Q: What does HSE03 give for Na5Ag3Se4 (space group P-43m) (remark: doubtful: it includes the strain energy of another functional's geometry)?
A: The excess enthalpy over a mechanical mixture of Fm-3m Na2Se and Fm-3m Ag2Se is -16.81 meV per atom.